{"formula": "BaSrMg2Zn4Ge4", "sg": "C2/m", "xc": "r²SCAN+D3(BJ)-ATM", "remark": "doubtful: it includes the strain energy of another functional's geometry", "SrMgZn2Ge2–BaMgZn2Ge2 mixing energy (P-3m1 endmembers as reference) [meV atom⁻¹]": 4.727}